## Zr2Ga (space group P63/mmc)
r2SCAN results
unscreened plasma energy of free electrons: 4.14 eV
least unscreened plasma energy over polarisations: 3.37 eV
lowest plasmon: 16.29 eV
sunlight absorbed by an opaque piece: 46 %
daylight through a 10 nm film: 22 %
width of hyperbolic range: 0.00 eV

## ordered BaHf0.5Ti0.5S3 (space group Fm-3m)
r2SCAN results
calculated band gap: 0.31 eV

## In13Bi3 (space group Amm2)
r2SCAN results
resistivity times mean free path along worst axis: 21.0 ×10⁻¹⁶ Ω m²

## thallium indium sulfide-III (space group P63/mmc)
r2SCAN results
field gradient Vzz (Tl): -10.1 ×10²¹ V/m²
field gradient's asymmetry (Tl): 0.00
field gradient Vzz (In): 1.84 ×10²¹ V/m²
field gradient's asymmetry (In): 0.00
quadrupole coupling size (In): 34.4 MHz
highest NQR line (In): 5.74 MHz

## CuVO(SeO3)2 (space group P21/c)
HSE06 results
sizes of the largest moments within atomic spheres (Cu): 0.76 μB
sizes of the largest moments within atomic spheres (V): 0.71 μB
sizes of the largest moments within atomic spheres (O): 0.11 μB

## Y2MgNi4Ga3 (space group P-4m2)
r2SCAN results
plasma frequency: 4.44 eV
rms Fermi velocity: 4.57 ×10⁵ m/s
resistivity times mean free path: 11.9 ×10⁻¹⁶ Ω m²
lowest plasma frequency: 3.69 eV
highest plasma frequency: 4.77 eV
resistivity times mean free path along best axis: 9.92 ×10⁻¹⁶ Ω m²

## Ba2Au4Zn3Ge (space group P-4m2)
r2SCAN results
mean Bader charge (Ba): 1.33 e
mean Bader charge (Au): -0.90 e
mean Bader charge (Zn): 0.31 e
mean Bader charge (Ge): 0.03 e

## Co3Ni2 (space group R-3m)
r2SCAN results
wavelength (dip in reflectance): 490 nm
reflectance (dip in reflectance): 60 %

## MnAlO4 (space group I41md)
r2SCAN+U results
mean Bader basin volume (Mn): 6.5 Å³
mean Bader basin volume (Al): 3.1 Å³
mean Bader basin volume (O): 11.3 Å³

## Na2EuIO6 (space group P21/c)
r2SCAN shifted to the HSE06 gap results
refractive index at 589 nm (at 10° from c): 1.83
refractive index at 589 nm (nearly perpendicular to the bc plane): 1.85
refractive index at 589 nm (along b): 1.89

## Mo2NCl7 (space group P-1)
r2SCAN+U+rVV10 shifted to the HSE06 gap results
refractive index at 589 nm (at 35° from b): 2.21
refractive index at 589 nm (at 43° from c): 2.37
refractive index at 589 nm (at 34° from a): 2.42

## Tl2ZrBr5F (space group I4mm)
r2SCAN+rVV10 results
distance to the next valence band: 0.00 eV

## MnZn4Po5 (space group I-4)
r2SCAN+rVV10 results
volume: 31.7 Å³/atom

## Sr2Pt3AgSi4 (space group P-4m2)
r2SCAN results
absorption of a small sphere in water (400 to 700 nm): 31 μm²/μm³
absorption of a small sphere in water (700 to 1350 nm): 5.2 μm²/μm³

## Ge3TeSe2 (space group P21/m)
GW (G0W0 from HSE06) results
calculated least direct gap: 1.12 eV
quasiparticle weight at valence top: 0.78
quasiparticle weight at conduction bottom: 0.79
calculated band gap with spin-orbit coupling: 0.58 eV
calculated least direct gap with spin-orbit coupling: 1.09 eV

## YIr3B (space group Pm-3m)
r2SCAN results
bulk modulus: 236 GPa

## Li5Mn3Cr2O10 (space group P-1)
r2SCAN+U shifted to the HSE06 gap results
refractive index at long wavelengths: 2.17
electronic permittivity: 4.72
refractive index at 589 nm: 2.32
birefringence at long wavelengths: 0.158
birefringence at 589 nm: 0.331
Abbe number: 7.1

## YCoRuP2 (space group I-4m2)
r2SCAN results
interband ε2 (3 eV): 12
interband ε2 (5 eV): 8.6

## BaMn(PO4)2 (space group P-3)
r2SCAN+U results
site moments (Mn): 2.60 μB

## LaMgPd2Ga2 (space group P-3m1)
r2SCAN results
quadrupole coupling size (Mg): 8.72 MHz
highest NQR line (Mg): 2.62 MHz
field gradient Vzz (Ga): 0.17 ×10²¹ V/m²
field gradient's asymmetry (Ga): 0.00
quadrupole coupling size (Ga): 0.702 MHz
highest NQR line (Ga): 0.351 MHz

## C21H24O8S2 (space group P1)
r2SCAN with spin–orbit coupling results
valence spin splitting: 0.00 meV
conduction spin splitting: 0.00 meV

## Mg3Al7Si4O22 (space group Amm2)
r2SCAN results
magnetisation: 0.031 T

## La3MgGa2 (space group P-3m1)
r2SCAN results
mean Bader basin volume (La): 26.8 Å³
mean Bader basin volume (Mg): 21.8 Å³
mean Bader basin volume (Ga): 33.3 Å³

## TiFe4Au (space group F-43m)
r2SCAN results
formation energy: -0.11 eV/atom